DFT results

PBE gives tetragonal BaPbSn2O6 (space group P4/mmm) (+0.8% isotropic strain within the (001) plane) an effective mass of electrons of 0.20 m_e.